- CH3C(CH2)N_ads on molybdenum (111): rev-vdW-DF2 nearest surface Mo distance from adsorbate C 2.22 Å, nearest surface Mo distance from adsorbate H 2.01 Å, nearest surface Mo distance from adsorbate N 2.12 Å, longest C-H bond length in the adsorbate 1.17 Å, length of the longest C-C bond within the adsorbed species 1.51 Å, C–N bond distance in the adsorbate 1.40 Å